DFT results

| Compound | Symmetry | Case | Functional | Remark | Result |
|---|---|---|---|---|---|
| trigonal NbMoGe2 | P3m1 | - | DFT-r2SCAN | - | E_form -0.14 eV atom⁻¹ |
| trigonal InGa3PBi3 | P3m1 | - | DFT-HSE06 | without LO-TO splitting | highest-frequency Γ mode without LO–TO splitting 309 cm^-1 |
| rhombohedral ordered Cd0.75Hg0.25SbAs | R3m | - | MACE-MPA-0 (machine-learned potential) | - | E_form 0.09 eV atom⁻¹ |
| tetragonal K2SrMgBi2 | P-4m2 | - | MS-B86bl | doubtful | hole conductivity effective mass (directional harmonic mean) 1.678 mₑ |
| tetragonal Ti2AlCu | P4/mmm | - | DFT-HSE06 | doubtful: the cell is unstable against strain in DFT | C11 149.0 GPa; C12 93.36 GPa; C13 115.8 GPa; C33 156.3 GPa; C44 87.19 GPa |
| tetragonal HfV2N | P4/nmm | - | PET-OMat-S (machine-learned potential) | without LO-TO splitting | highest-frequency Γ mode without LO–TO splitting 510 cm^-1 |
| GaSi2Ge | R3m | - | HISS | - | D(E) averaged from about 0.2 eV below to about 0.2 eV above EF 0.319 states/eV per atom; avg. Fermi velocity vF 11.94 10⁵ m/s |
| Co2AlGe2 | P-3m1 | -2% biaxial strain in the (0001) plane | SCAN | - | D(E) averaged from about 0.2 eV below to about 0.2 eV above EF 0.347 states/eV per atom |
| B4N3P | Cm | -1.5% biaxial strain in the (001) plane, other dimensions held | GFN1-xTB (tight binding) | - | E_strain 7.982 meV/atom; average in-plane stress (σxx + σyy)/2 (tensile > 0) -11.95 GPa |
| Rb2AuF | R-3m | - | revM11 | - | calculated Eg (direct) 7.265 eV |
| trigonal ordered Ba0.5Ca0.5CuGa | P-3m1 | - | optB88-vdW | - | E_form -0.35 eV atom⁻¹ |
| tetragonal Hf2Ge | I4/mcm | -2% (001) biaxial strain | PET-OMat-S (machine-learned potential) | - | E_strain 13.43 meV/atom; average in-plane stress (σxx + σyy)/2 (tensile > 0) -5.386 GPa |